LAK on r²SCAN geometries predicts that an O atom (bonded to 3 In; 3.76 Å from the defect) at an O vacancy (charge +2; the missing O was bonded to 1 In, 1 Ga and 1 Zn; nearest metals In at 2.5 Å, Zn at 2.7 Å, Ga at 2.8 Å, Zn at 3.0 Å and In at 3.1 Å) in amorphous InGaZnO4 of low density (5.24 g/cm³) (remark: such values missed their lab check; a learned potential made the glass) has a nuclear quadrupole coupling constant C_Q of ¹⁷O of 4.17 MHz.